First-principles data

Formula & Symmetry & System & Functional & Remark & Result \\
\hline
Ga4Al2N5P & P3m1 & O substituting for N (site 5 of 5), 20% O & DFT-LDA & - & DOS within ~0.4 eV of E$_{F}$ 0.172 states/eV per atom \\
Cu3Au-type Ir$_{3}$V & - & $\mathrm{H_{i}}^{0}$ center, 32-atom cell & DFT (PBEsol) & - & DOS within ~0.4 eV of E$_{F}$ 0.657 states/eV per atom \\
MnBe$_{2}$ & No. 194 & (10$\bar{1}$0) facet, 3.6 Å film & DFT (PBE) & doubtful & DOS within ~0.2 eV of E$_{F}$ 1.017 states/eV per atom \\
HZO & No. 65 & $\mathrm{Vac_{Zr}}^{0}$ center, 24-atom cell & DFT (PBE) & - & calculated widest DOS gap near the Fermi level E$_{F}$ 3.707 eV; calculated electronic gap between occupied and empty levels 0.000 eV \\
Ta$_{3}$HfC$_{4}$ & No. 166 & $\mathrm{Hf_{Ta}}^{0}$ center (site 1 of 2), 32-atom cell, from the pure elements & RPBE & doubtful: it includes the strain energy of another functional's geometry & E$_{form}$ -0.7 eV \\
CoMoSi & No. 62 & (100) facet, 9.1 Å film & DFT (PBE) & - & work function Φ 4.8 eV \\
CuAu-ordered Ga$_{2}$AsP & - & - & GFN1-xTB (tight binding) & - & cell volume per atom 23 A^3/atom \\
NbTi$_{2}$Ba$_{3}$O$_{9}$ & No. 164 & - & r2SCAN meta-GGA & doubtful: it includes the strain energy of another functional's geometry & heat of formation -3.3 eV per atom \\